Simulation summary

formula	space group	system	method	remark	result
BaZrAs2O8	No. 147	Ge-on-As substitution (Ge_As), 1 in 6	HSE06	doubtful: it includes the strain energy of another functional's geometry	energy of substitution 1.31 eV
TiAuAl	No. 216	(110) surface plane, 12.8 Å film	HSE06	-	conduction band minimum below the vacuum level 4.11 eV